| Crystal | Space group | Case | Method | Remark | Formation enthalpy [eV] |
|---|---|---|---|---|---|
| monoclinic Y4C2Te | P21/m, monoclinic | neutral C vacancy (V_C), 28-atom cell, chemical potentials of the pure elements | r²SCAN | - | 1.34 |
| tetragonal CsNa2CuS2 | I4mm, tetragonal | neutral Cu vacancy (V_Cu), 30-atom cell, chemical potentials of the pure elements | r²SCAN | - | 1.29 |
| BeHg3Zn2Te6 | Cm | neutral Zn vacancy (site 1 of 2), 36-atom cell, from the pure elements | r²SCAN+D3(BJ) | - | 2.03 |
| Ba4GaO | Pmn21 | neutral O vacancy, 24-atom cell, from the pure elements | r²SCAN+D3(BJ) | - | 5.48 |
| tetragonal ThAsS | P4/nmm, tetragonal | neutral As vacancy (V_As), 24-atom cell, chemical potentials of the pure elements | SG4 | doubtful | 1.72 |
| SnPt2O6 | - | neutral O vacancy (next to 1 Pt and 2 Sn) in a sheet, 27-atom cell, from the pure elements | GAM | doubtful: it includes the strain energy of another functional's geometry | 2.57 |
| monoclinic In7As2Sb5 | C2/m, monoclinic | neutral Sb vacancy (V_Sb) (site 2 of 3), 42-atom cell, chemical potentials of the pure elements | LDA | doubtful: it includes the strain energy of another functional's geometry | 0.45 |
| Ta3Mo3C4 | P4mm | neutral Ta-on-Mo antisite (site 1 of 3), 40-atom cell, from the pure elements | r²SCAN | - | -0.68 |